Simulation summary

HfZrS₃Te (#10), Nb_{Hf} (4-fold site), 1 in 4 / HSE06+D3(BJ) (remark: doubtful) / net spin moment of the cell: 1 μB / largest spin moment on one atom: 0.659 μB